Simulation summary

At the r2SCAN+rVV10 level, a cubic MgO (100) slab model (rock salt, Fm-3m, 8 cation layers, no substrate) (2 by 2 cell, top and bottom faces each with 1 × (peroxidic O added) per 35 Å² cell) (remark: the same calculation in HSE06 missed its lab check; the k-mesh can miss a band edge) shows an ionisation energy from the bulk band edge (mean of both faces) of 6.47 eV.
According to one-shot HSE06 on r2SCAN+rVV10 orbitals and geometries, a substrate-free Hf₀.₅Zr₀.₅O₂ film with a thickness of 8 cation layers, cut parallel to the (101) plane of the polar Pca21 crystal (polar axis along c, alternating Hf and Zr planes, 1 H₂O adsorbed on each surface and 1 H⁺ transferred from the positive to the negative surface per 37 Å² cell) (remark: not checked against measurements; sensitive to the arrangement of H; the k-mesh can miss a band edge) has an ionisation potential at the positive polar surface of 7.00 eV, an ionization potential of the negatively polarized surface of 7.29 eV, an EA (positive polar face) of 1.43 eV, a χ (P⁻ surface) of 1.71 eV and a theoretical E_gap (counting any surface states) of 5.58 eV.
At the one-shot HSE06 on r2SCAN+rVV10 orbitals and geometries level, a free-standing (100) film of 6 cation layers cut from θ (C2/m) Al2O3 (indexed on a 11.8 × 2.9 × 5.6 Å cell, 2×1 cell, with 2 × (O replaced by NH) on each face per 33 Å² cell) (remark: not checked against measurements; sensitive to the arrangement of H; the k-mesh can miss a band edge) shows a two-surface average ionization energy (IE) of 6.37 eV, a mean electron affinity of the two faces of 0.87 eV and a theoretical E_gap (counting any surface states) of 5.50 eV.
According to one-shot HSE06 on r2SCAN+rVV10 orbitals and geometries, a vacuum-separated HfO₂ (010) slab containing 6 cation planes and constructed from the antipolar orthorhombic structure (space group Pbca) (hkl for a 10.0 × 5.2 × 5.0 Å cell, ε_biax = +1.5%, bare) (remark: not checked against measurements; the k-mesh can miss a band edge) has a two-surface average ionization energy (IE) of 9.13 eV, a mean electron affinity of the two faces of 3.35 eV and a theoretical E_gap (counting any surface states) of 5.79 eV.